Calculated properties

formula; symmetry; functional; lattice constant a [Å]; lattice constant b [Å]; lattice constant c [Å]; density [g/cm³]; mean distance to the nearest neighbour [Å]; β of the conventional cell [°]
IrNi3Si4; Pm; DFT (PBE); 5.249; 3.381; 5.824; 7.723; 2.325; 90.01